Calculated properties

| crystal | case | theory | remark | log10 of an upper limit on the rate constant (cm³ molecule⁻¹ s⁻¹) at 100 °C in the high-pressure limit | log10 of an upper limit on the rate constant (cm³ molecule⁻¹ s⁻¹) at 200 °C in the high-pressure limit | log10 of an upper limit on the rate constant (cm³ molecule⁻¹ s⁻¹) at 300 °C in the high-pressure limit | log10 of an upper limit on the rate constant (cm³ molecule⁻¹ s⁻¹) at 400 °C in the high-pressure limit |
|---|---|---|---|---|---|---|---|
| gas-phase reaction Zr(NH2)F3 + NH3 → Zr(NH2)2F2 + HF | - | collision-limit rate theory on PBE0-D3(BJ)//ωB97X-D3(BJ) | the same calculation in ωB97M-V missed its lab check on rates; no saddle was found, and the real rate may be far lower | -25.0 | -21.6 | -19.4 | -17.8 |
| gas-phase ligand exchange between TaH2(CH3O)3 and BH3 to form TaH3(CH3O)2 and BH2OCH3 | - | collision-limit rate theory on PBE0-D3(BJ)//ωB97X-D3(BJ) | not checked against measurements; no saddle was found, and the real rate may be far lower; the pair may be trapped as a complex | -9.2 | -9.2 | -9.1 | -9.1 |
| gas-phase oxidative-addition pathway from Pt(CH3)2(CO) + GeH4 to PtH(GeH3)(CH3)2(CO) | - | collision-limit rate theory on CCSD(T)//ωB97X-D3(BJ) | the same calculation in ωB97M-V missed its lab check on rates; no saddle was found, and the real rate may be far lower; a species has a lower, rearranged form; may be far slower at low pressure; the bond is only partly broken in the product | -9.5 | -9.5 | -9.4 | -9.4 |
| gas-phase abstraction Pt(CH3)2(cod) + F → Pt(CH2)(CH3)(cod) + HF | cod: 1,5-cyclooctadiene | collision theory for hard spheres 5 Å across | not checked against measurements; no saddle was found, and the real rate may be far lower | -9.3 | -9.2 | -9.2 | -9.2 |
| gas-phase protolysis Ru(acac)2(CO)2 + CH3CH(CH3)OH → Ru(CH3CH(CH3)O)(acac)(CO)2 + Hacac | Hacac: acetylacetone (enol), acac: acetylacetonate | collision-limit rate theory on PW6B95-D3(BJ)//ωB97X-D3(BJ) | the same calculation in ωB97M-V missed its lab check on rates; no saddle was found, and the real rate may be far lower | -27.2 | -23.2 | -20.7 | -18.8 |
| the gas-phase ligand exchange RuO(CH3)2F2 + Al(CH3)3 → RuO(CH3)3F + Al(CH3)2F | - | collision theory for hard spheres 5 Å across | not checked against measurements; no saddle was found, and the real rate may be far lower | -9.5 | -9.5 | -9.4 | -9.4 |
| gas-phase reaction Al(CH3O)F2 + CH3OH → Al(CH3O)2F + HF | - | collision-limit rate theory on PW6B95-D3(BJ)//ωB97X-D3(BJ) | the same calculation in ωB97M-V missed its lab check on rates; no saddle was found, and the real rate may be far lower; the pair may be trapped as a complex | -16.6 | -15.2 | -14.3 | -13.7 |
| gas-phase reaction SnCl2 + H2O2 → Sn(OOH)Cl + HCl | - | collision-limit rate theory on PW6B95-D3(BJ)//ωB97X-D3(BJ) | the same calculation in ωB97M-V missed its lab check on rates; no saddle was found, and the real rate may be far lower; a second search found a slower path, over a saddle | -17.4 | -15.9 | -14.8 | -14.0 |
| gas-phase protolysis Co(tmeda)Cl2 + H2O2 → Co(tmeda)(OOH)Cl + HCl | tmeda: tetramethylethylenediamine | collision-limit rate theory on PW6B95-D3(BJ)//ωB97X-D3(BJ) | the same calculation in ωB97M-V missed its lab check on rates; no saddle was found, and the real rate may be far lower | -19.9 | -17.7 | -16.3 | -15.3 |
| gas-phase ligand exchange between Al(C2H5)2F and Zn(C2H5)2 to form Al(C2H5)3 and Zn(C2H5)F | - | collision-limit rate theory on ωB97M-V//ωB97X-D3(BJ) | not checked against measurements; no saddle was found, and the real rate may be far lower | -22.3 | -19.7 | -18.0 | -16.8 |
| the gas-phase abstraction Ti(CH3)2Cp2 + OH → Ti(CH2)(CH3)Cp2 + H2O | - | collision theory for hard spheres 5 Å across | not checked against measurements; no saddle was found, and the real rate may be far lower | -9.3 | -9.2 | -9.2 | -9.1 |
| the gas-phase protolysis Ni(tmeda)ClF + HF → Ni(tmeda)F2 + HCl | tmeda: tetramethylethylenediamine | collision-limit rate theory on PBE0-D3(BJ)//ωB97X-D3(BJ) | the same calculation in ωB97M-V missed its lab check on rates; no saddle was found, and the real rate may be far lower | -18.2 | -16.3 | -15.0 | -14.1 |